{"compound": "orthorhombic ordered FeGa1.5Al2.5", "space_group": "Pbcm", "method": "DFT (r2SCAN)", "volume [Å3/atom]": 14.9}